Calculated properties

Calculations on the band of the Si-O stretch of O bonded to Hf and Si (mixed with the symmetric N-C stretch of CH3 bonded to N; Hf-O stretch of O bonded to Hf and Si; one mode per cell) at the reacting site after the step O-H* + Hf(NMe2)4 → O-Hf(NMe2)3* + HNMe2 on Si0.5Ge0.5(100), dimers OH-terminated on Si and H-terminated on Ge, alternating sides along the row (1.2 nm² cell) with r²SCAN+rVV10 (remark: one random arrangement of the alloy; the product may have lower forms) yield an average interatomic distance in the bonds that stretch of 1.617 angstrom, a Cartesian IFC between the bonded atoms in the bond direction of 27.8 eV/Å² and a contrib. of named motion to band of 56 %. Calculations on a shorted capacitor of tetragonal (P4mm) BaTiO3 (001) on SrO-ended SrRuO3(001) and under SrO-ended SrMoO3(001) (17 cation planes thick, ending in TiO2, cubic perovskite SrRuO3 and cubic perovskite SrMoO3 strained to fit the film, abrupt single-domain model, polarized away from the top interface, reached by spontaneous reversal from the opposite polarity, planes counted from the interface that the polarization points away from) with r²SCAN+rVV10 (remark: not checked against measurements) yield an out-of-plane polar offset Δz(cation–anion) at cation plane 13 of 0.13 angstrom, an out-of-plane polar offset Δz(cation–anion) at cation plane 14 of 0.11 angstrom, an out-of-plane polar offset Δz(cation–anion) at cation plane 15 of 0.13 angstrom, an out-of-plane polar offset Δz(cation–anion) at cation plane 16 of 0.12 angstrom and an out-of-plane polar offset Δz(cation–anion) at cation plane 17 of 0.09 angstrom. With RPBE//r²SCAN+rVV10, we obtain for W(110)-(2×1)-O (0.5 ML, threefold hollow sites) after adsorption of 10.6 Cl atoms/nm² (1.13 nm² cell) (remark: a rebuilt layer, which a real surface needn't reach; r2SCAN+rVV10 missed its lab check on level shifts) a work function Φ of 5.94 eV and a ΔΦ relative to the unmodified surface of 1.09 eV. With r²SCAN+rVV10, we obtain for initially bare GaAs(110), after adsorbing 8.9 HCl per nm² (1.35 nm² cell) (remark: a rebuilt layer, which a real surface needn't reach; from a provisional projection) a mean Cl-Ga ICOHP for added Cl bonded to 1 Ga of -6.54 eV and an ICOBI-derived mean bond order of Cl–Ga bonds formed by added Cl having 1 Ga in the first coordination shell of 0.87. With r²SCAN-D4//ωB97X-D3(BJ), we obtain for the gas-phase dissociative electron attachment e⁻ + Sc(NH2)(OiPr)2 → Sc(OiPr)2⁻ + NH2 (remark: not checked against measurements) a minimum energy thermochemically required for the reaction at 0 K of 3.54 eV. Calculations on the short-circuited WN/wz-Zn0.67Mg0.33O/WN heterostructure (W-terminated electrodes, all layers (0001)-oriented) (8 cation planes thick, ordered alloy with zigzag chains of the rarer cation, NiAs-type WN strained to fit the film, single domain) with RPBE on r²SCAN+rVV10 geometries (remark: not checked against measurements; an interface reacted; carriers spilled into the film in r2SCAN+rVV10, so barriers and fields reflect a pinned band edge, not the interface) yield an E_⊥ in the film (normal to the film plane, negative if opposing P) of -0.9 MV/cm. Calculations on a Ga atom (with a share of the trapped electrons; neighbours O at 1.91, 1.91 and 1.94 Å; nearest metal Ga at 2.49 Å; 2.48 Å from the defect) at an O vacancy holding one H (charge -1; as H on metal; the missing O was bonded to 3 Ga; nearest metals Ga at 1.6 Å, Ga at 1.8 Å, Ga at 2.5 Å, Ga at 3.4 Å and Ga at 3.6 Å) in amorphous indium gallium oxide with an atomic In:Ga ratio of 1:5 with LAK ΔSCF on r²SCAN geometries (remark: not checked against measurements; a learned potential made the glass; metals trap two of the electrons, and in HSE06 such forms are almost never as stable as charge +1; without the cell's charged background, about 0.2 eV higher per unit of positive charge) yield a Ga 2p binding energy relative to the average for gallium in the defect-free film of -0.65 eV. With DFT-r2SCAN, we obtain for palladium silicide (#189) (Fe2P-type structure, in shear on (0001) along [-12-10], other stresses relaxed) (remark: not checked against measurements) a γ_eng at τ_peak of 15.4 %. With RPBE on r²SCAN geometries, we obtain for one impact of a neutral 50 eV Ne atom on pristine monoclinic HfO2(-111) (incident along the normal, on a line that passes 0.80 Å from O 1.2 Å below the top and 1.59 Å from Hf 1.2 Å below the top, slab at 0 K) (remark: not checked against measurements; one trajectory, not a mean) a long-term energy change, relaxed Ne-bearing slab and sputtered species at rest, relative to the intact slab plus the free Ne projectile of 4.03 eV. Calculations on a surface In atom (bonded to 3 P, and to N of the adsorbate; 0.3 Å below the adsorbate-free surface's top heavy atom) beside intact adsorbed SiMe3(NHSiMe3) on bare InP(110) (coverage 0.68 per nm²) with HSE06 ΔSCF on r²SCAN+rVV10 geometries (remark: its lab check passed, but had no case like this) yield an In 3d5/2 binding energy shift relative to the substrate peak of 0.16 eV. With transition-state theory on r²SCAN+rVV10, we obtain for the reaction Ge-Se + HBr → Ge-Br + H-Se of one molecule with one Ge-Se bond in amorphous-phase GeSe2 (at one 2.36 Å bond picked as typical, with the attacked Ge bonded to 4 Se, and the leaving Se to 2 Ge at an angle of 102° to the bond) (remark: not checked against measurements; a learned potential made the glass; no tunnelling or back reaction) a log10 prefactor (s⁻¹, incl. ZPE term, 25 °C) of 13.1, a log10 rate coefficient (s⁻¹, molecule already at the bond, 400 °C) of 9.7, a log₁₀ of the pseudo-first-order rate constant per bond in s⁻¹, in equilibrium with gas at 1 bar and 400 °C of -2.7, a log10 prefactor (s⁻¹, incl. ZPE term, 400 °C) of 13.0, a log10 rate coefficient (s⁻¹, molecule already at the bond, 900 °C) of 11.1 and a log₁₀ of the pseudo-first-order rate constant per bond in s⁻¹, in equilibrium with gas at 1 bar and 900 °C of 0.9. With DFT-PBEsol, we obtain for zirconium mononitride (#225) (in shear on (111) along [1-10], other stresses relaxed) a τ_true at shear strain γ = 21% of 29.8 GPa, a τ_true at shear strain γ = 24.5% of 31.0 GPa, a τ_true at shear strain γ = 28% of 30.9 GPa and a τ_true at shear strain γ = 31.5% of 29.2 GPa. With r²SCAN ΔSCF on r²SCAN+rVV10 geometries, we obtain for an Al atom (in C2H6Al; bonded to 2 C, and to F and O of the surface) of reacted AlMe2Cl (split into C2H6Al (on F, O and Zn) and Cl (on Zn)) on fluorinated wurtzite ZnO(10-10) (F coverage 11.9 nm⁻²) (coverage 0.75 per nm²) (remark: its lab check passed, but had no case like this; the surface is metastable, as it has a lower form; its calibration, in a metal, may not carry over; other products may be lower) an Al 2p3/2 BE (vs. E_vac of the adsorbate-free surface, one-point calibration to experiment) of 80.01 eV. With rev-vdW-DF2 with HSE06 band edges, we obtain for Ar at an interstitial site in Zn4SeS3 (#215) (an ordered alloy, with the pure elements as reservoirs) (remark: a lower state may be missing; not checked against measurements) a formation energy with the Fermi level at midgap of 4.29 eV and a stable charge state q at midgap E_F of 0.00 e. With ωB97X-D3(BJ), we obtain for the Ta(CH3)3Cl2···SiF2 reactant complex on the gas-phase insertion pathway to Ta(SiF2CH3)(CH3)2Cl2 (singlet) a molar entropy at 298 K and 1 bar referenced to the isolated reactants of -151.1 J/(mol K), a length of the extra chlorine-silicon bond connecting the two reaction partners of 2.78 angstrom, a Cl-Si MBO (additional reactant–reactant bond) of 0.23 and a Hirshfeld charge of the first reactant fragment of 0.09 e. With DD-r²SCAN, we obtain for antisite Al on the N sublattice in 2H-aluminum nitride (net spin 3 μB at charge +1 and 2 μB at charge 0) a mass-weighted displacement ΔQ between charge states +1 and 0 of 2.10 amu^½ Å and a largest atom displacement on changing charge state, +1/0 of 0.27 angstrom. With HISS, we obtain for carbon interstitial close to the amorphous Al2O3/amorphous InGaZn4O7 interface (1.8 Å into the amorphous InGaZn4O7 from interface 1, bonded to 3 O at charge +4, bonded to 1 O + 2 Zn at charge 0, Fermi level at the VBM of amorphous InGaZn4O7, against graphite) (remark: one site in one model; not converged with the cell's size; its depth differs with its charge; not checked against measurements) an E^f (q = +4) of -9.22 eV, an E^f (q = +3) of -5.46 eV and an E^f (q = +2) of -3.02 eV. With DFT-HSE06, we obtain for interstitial H near the interface of Si3N4 on the polar faces of Al0.25Ga0.75N (2.0 Å into the amorphous Si3N4 from interface 2, the N face, (000-1), of Al0.25Ga0.75N against Si3N4, bonded to 1 N at charge +1, bonded to 1 N at charge -1) (remark: one site in one model; the defect moves or rebonds away from this site; the H stays a proton, with its electrons on the stack's own atoms) a net spin moment of the cell at charge -1 of 0.00 μB, a d_min of the H atom (bond to N, q = -1) of 1.005 angstrom and a partial charge of the hydrogen atom from intrinsic atomic orbitals, charge state -1 of 0.31 e. With harmonic transition-state theory on r²SCAN+rVV10//rev-vdW-DF2, we obtain for SiH3CH3* → SiH2CH3* + H* on Si/Ti-terminated Ti5Si3(0001) (remark: the same calculation in rev-vdW-DF2 missed its lab check on barriers; run without spin, with rev-vdW-DF2's change with spin added; the program warned about an electronic state; it probably has a faster way to split) a log10 k_fwd (s⁻¹) at 200 °C of 8.3, a log10 k_fwd (s⁻¹) at 300 °C of 9.2, a log10 k_fwd (s⁻¹) at 400 °C of 9.8, a lg(k_rev/s⁻¹) at 300 °C, site-normalised, unit coverages of -0.6 and a base-10 logarithm of the reactive sticking coefficient at 300 °C of 0.0. With RPBE ΔSCF on r²SCAN+rVV10 geometries, we obtain for an O atom (bonded to H and C; donating an H bond to O) of intact adsorbed acetylacetone (enol) on Pt(111) (clean surface) (coverage 0.94 per nm²) (remark: its lab check passed, but had no case like this) an O 1s core-level binding energy relative to E_F (calibrated against one experimental peak) of 532.17 eV. With rev-vdW-DF2, we obtain for the band of the O-H stretch of weakly hydrogen-bonded OH bonded to Si (the higher in wavenumber of 2 such; one mode per cell) at the reacting site before the step Ga-O-H* + HfCl4 → Ga-O-HfCl3* + HCl (earlier: GaMe3 binds at O-H and loses Me as CH4, then H2O replaces the grafted group's Me with OH, releasing CH4 (twice)) on α-cristobalite SiO2(101) with 4.9 single silanols per nm² (1.6 nm² cell) (remark: such values missed their lab check in r2SCAN+rVV10) a wave number (harmonic) of 3621 cm-1. Calculations on an O atom (of a hydroxyl; neighbours In at 2.15 Å (which has 5 O), In at 2.20 Å (6 O), In at 2.25 Å (6 O); H at 0.986 Å; 0.99 Å from the defect) at interstitial H (charge +1; as a hydroxyl; nearest metals In at 2.5 Å, In at 2.7 Å, Ga at 2.7 Å, In at 2.7 Å and In at 2.9 Å) in amorphous indium gallium oxide with an atomic In:Ga ratio of 2:1 (1 eV broadening, energy scale calibrated to ZnO's measured peak) with r²SCAN with half a core hole (remark: such values missed their lab check; a learned potential made the glass) yield a rising-edge energy at 0.25 Mb in the O K-edge absorption spectrum of 533.75 eV, a centroid energy of the O K-edge absorption spectrum between 528 and 548 eV of 540.09 eV, an O K-edge XANES peak energy (peak 1 of 3) of 535.0 eV, an O K-edge absorption peak energy (2nd of 3 peaks) of 539.5 eV and an O K-edge XAS peak energy E_peak (3rd of 3) of 541.4 eV. With RPBE on r²SCAN geometries, we obtain for vacancy-mediated migration of Sn in niobium mononitride (#187) (on N's site, paired with a vacancy of N) (remark: not checked against measurements; an upper bound; activation energies built on it missed their lab check) an activation energy for migration within the (001) plane of 3.59 eV, an E_m (3D), upper bound of 4.38 eV and a maximum saddle-point energy of the dopant-moving jumps, with the lowest dopant–vacancy pair as zero of 2.92 eV. Calculations on Zr(NH2)2F2 + NH3 → Zr(NH2)3F + HF (gas-phase protonolysis) with PBE0-D3(BJ)//ωB97X-D3(BJ) (remark: the same calculation in ωB97M-V missed its lab check on transition metals' reaction enthalpies) yield an enthalpy change from reactants to products at 298 K of 113.5 kJ mol⁻¹.